According to r2SCAN on HSE06 geometries, a Sr–Y defect pair (Sr(Hf)–Y(Hf)) in o-HfO2 (Pca2_1, no. 29) (charge 0, spin 1/2, about C1 symmetry, nucleus: Hf with 7 O at 2.06 to 2.20 Å, 2.12 Å from the atom with the most spin) (remark: a lower, rearranged state exists; the electron may be partly the host's own; the isotropic part lacks core polarization) has an isotropic ¹⁷⁷Hf hyperfine coupling a of -20.6 MHz and an axial ¹⁷⁷Hf hyperfine coupling b (A∥ = a + 2b) of 0.53 MHz.